{"formula": "amorphous ternary oxide containing indium and zinc in a mole ratio of 5 to 1", "case": "H atom (neighbours In at 2.07 Å (which has 5 O), In at 2.15 Å (5 O), In at 2.25 Å (4 O); nearest O at 2.60 and 2.69 Å) at an O vacancy with one H 2.5 Å away (charge 0; as H on metal; the missing O was bonded to 3 In and 1 Zn; the metals nearest to the vacant site are In at 2.0 Å, In at 2.4 Å, In at 2.5 Å, In at 2.5 Å and Zn at 3.7 Å)", "xc": "LAK on r2SCAN geometries", "remark": "a learned potential made the glass; it may ionize in a larger cell; this form is never the stable one in HSE06", "s-orbital spin population in the atom's PAW sphere [electrons]": 0.019}
{"formula": "InGaZnO₄ in a low-density amorphous state at 4.75 g/cm³", "case": "O atom (neighbours In at 2.00 Å (which has 4 O), In at 2.02 Å (4 O); 1.95 Å from the defect) with the most spin in its sphere at an O vacancy holding one H (charge 0; as H on metal; the missing O was bonded to 3 In; nearest metals In at 2.2 Å, In at 2.3 Å, In at 2.4 Å, Zn at 3.2 Å and In at 3.7 Å)", "xc": "HSE06 on r2SCAN geometries", "remark": "a learned potential made the glass; it may ionize in a larger cell; this form is never the stable one in HSE06", "s-orbital spin population in the atom's PAW sphere [electrons]": 0.006, "p-orbital spin population in the atom's PAW sphere [electrons]": 0.187}
{"formula": "amorphous Ga-Zn oxide (Ga:Zn = 1:5)", "case": "Zn atom (neighbours O at 1.95, 1.97 and 1.98 Å; H at 1.68 Å; nearest metal Zn at 2.96 Å; 1.68 Å from the defect) at an O vacancy holding one H (charge 0; as H on metal; the missing O was bonded to 4 Zn; nearest metals Zn at 2.0 Å, Zn at 2.0 Å, Zn at 2.1 Å, Zn at 2.3 Å and Zn at 3.5 Å)", "xc": "LAK on r2SCAN geometries", "remark": "a learned potential made the glass; it may ionize in a larger cell; this form is never the stable one in HSE06", "s-orbital spin population in the atom's PAW sphere [electrons]": 0.007, "p-orbital spin population in the atom's PAW sphere [electrons]": 0.008, "on-site d spin population (PAW sphere) [electrons]": 0.003}
{"formula": "amorphous phase of In-Ga-Zn-O with 5:1:3 cation stoichiometry", "case": "O atom (neighbours Ga at 1.86 Å (which has 4 O), Zn at 1.99 Å (3 O), Zn at 2.13 Å (4 O), In at 2.20 Å (5 O); 2.46 Å from the defect) at an O vacancy holding one H (charge 0; as H on metal; the missing O was bonded to 2 In and 2 Zn; nearest metals Zn at 2.0 Å, In at 2.1 Å, In at 2.1 Å, Zn at 3.2 Å and Zn at 3.5 Å)", "xc": "DFT-r2SCAN", "remark": "a learned potential made the glass; it may ionize in a larger cell; this form is never the stable one in HSE06", "s-orbital spin population in the atom's PAW sphere [electrons]": 0.005, "p-orbital spin population in the atom's PAW sphere [electrons]": 0.041}
{"formula": "amorphous ternary oxide containing gallium and zinc in a mole ratio of 2 to 1", "case": "Zn atom (neighbours O at 1.96, 1.98, 1.98, 2.02 and 2.36 Å; nearest metal Ga at 3.07 Å; 2.06 Å from the defect) at an O vacancy with one H 3.6 Å away (charge 0; as H on metal; the missing O was bonded to 2 Ga and 1 Zn; the metals nearest to the vacant site are Ga at 1.6 Å, Ga at 1.8 Å, Zn at 2.1 Å, Ga at 3.2 Å and Ga at 3.3 Å)", "xc": "DFT-r2SCAN", "remark": "a learned potential made the glass; this form is never the stable one in HSE06", "s-orbital spin population in the atom's PAW sphere [electrons]": -0.001, "p-orbital spin population in the atom's PAW sphere [electrons]": -0.001, "on-site d spin population (PAW sphere) [electrons]": 0.001}
{"formula": "amorphous phase of In-Ga-Zn-O with 2:3:1 cation stoichiometry", "case": "H atom (neighbours Ga at 1.63 Å (which has 4 O), Ga at 2.00 Å (5 O); nearest O at 2.41 and 2.53 Å) at an O vacancy with one H 4.0 Å away (charge 0; as H on metal; the missing O was bonded to 2 In and 2 Ga; the metals nearest to the vacant site are In at 1.7 Å, Zn at 1.8 Å, Ga at 2.2 Å, Ga at 3.2 Å and Ga at 3.6 Å)", "xc": "LAK on r2SCAN geometries", "remark": "a learned potential made the glass; it may ionize in a larger cell; this form is never the stable one in HSE06", "s-orbital spin population in the atom's PAW sphere [electrons]": 0.007}
{"formula": "amorphous Ga-Zn oxide (Ga:Zn = 1:2)", "case": "Zn atom (neighbours O at 1.91, 2.00 and 2.09 Å; nearest metal Zn at 2.61 Å; 2.27 Å from the defect) at an O vacancy holding one H (charge 0; as H on metal; the missing O was bonded to 1 Ga and 3 Zn; nearest metals Ga at 2.0 Å, Zn at 2.0 Å, Zn at 2.3 Å, Zn at 2.4 Å and Ga at 3.6 Å)", "xc": "LAK on r2SCAN geometries", "remark": "a learned potential made the glass; this form is never the stable one in HSE06", "s-orbital spin population in the atom's PAW sphere [electrons]": 0.071, "p-orbital spin population in the atom's PAW sphere [electrons]": 0.068, "on-site d spin population (PAW sphere) [electrons]": 0.008}
{"formula": "amorphous phase of In-Ga-Zn-O with 5:1:6 cation stoichiometry", "case": "O atom (neighbours Zn at 2.15 Å (which has 4 O), In at 2.15 Å (6 O), In at 2.17 Å (5 O), In at 2.31 Å (3 O), Zn at 2.39 Å (5 O); 4.4 Å from the defect) at an O vacancy holding one H (charge 0; as H on metal; the missing O was bonded to 1 In, 1 Ga and 1 Zn; nearest metals Ga at 2.0 Å, In at 2.1 Å, Zn at 2.5 Å, Zn at 3.3 Å and Zn at 3.7 Å)", "xc": "DFT-r2SCAN", "remark": "a learned potential made the glass; it may ionize in a larger cell; this form is never the stable one in HSE06", "s-orbital spin population in the atom's PAW sphere [electrons]": 0.005, "p-orbital spin population in the atom's PAW sphere [electrons]": 0.058}